Computed values

Q: What does harmonic transition-state theory on RPBE//rev-vdW-DF2 give for the elementary step W((CH₃)₃CN)2* → W((CH₃)₃CN)* + (CH₃)₃CN* on tungsten (110) (remark: no saddle, and the path may rise further)?
A: The log10 of the forward rate constant in s⁻¹ (200 °C) is 0.9, the log10 of the forward rate constant in s⁻¹ (300 °C) is 2.9 and the log10 of the forward rate constant in s⁻¹ (400 °C) is 4.4.